Calculated properties

CaCu4Ga in Cmmm by r2SCAN meta-GGA => abs(C_Q) for Ga 15.4 MHz, highest Ga NQR frequency 7.72 MHz
La₈As₃Te₄Se in R3̄m by r2SCAN+rVV10 => interband contribution to ε_2 at 0.5 eV 21, interband contribution to ε_2 at 0.75 eV 20, interband contribution to ε_2 at 1 eV 6.0, interband contribution to ε_2 at 1.25 eV 2.7, interband contribution to ε_2 at 1.5 eV 1.6, interband contribution to ε_2 at 2 eV 1.8
In₂Po₃ in Imm2 by r2SCAN+rVV10 => cell volume per atom 38 Å³ per atom
GaPdNiF₆ in C2/c by r2SCAN+U => bulk-to-shear modulus ratio 3.30, longitudinal wave speed c_L 4.05 km s⁻¹, v_t 1.88 km s⁻¹, average sound speed v_avg 2.12 km s⁻¹, characteristic Debye temperature Θ 266 K, lower limit of lattice thermal conductivity 0.77 W m⁻¹ K⁻¹